DFT results

- PdTiS2 in P3m1, No. 156: r2SCAN+rVV10 total magnetic moment per atom 0.00 μB per atom
- Tl2Sb in I4/mcm, No. 140: r2SCAN total magnetic moment per atom 0.00 μB per atom